DFT results

formula; symmetry; system; method; volume [Å³/atom]
CoGa4Th; Cmcm; -1.5% uniaxial strain along [001]; r2SCAN+SOC; 17.5
L10 PdPt; -; -0.5% biaxial strain in the (001) plane; MACE-MPA-0 (machine-learned potential); 15.4
BaSrZr2O6; P4/mmm; -1.5% biaxial strain in the (001) plane; PET-MAD-S 1.6 (machine-learned potential); 14.2
GeN4Si2; R3m; -1.2% uniaxial strain along [1-100]; GFN1-xTB (tight binding); 9.4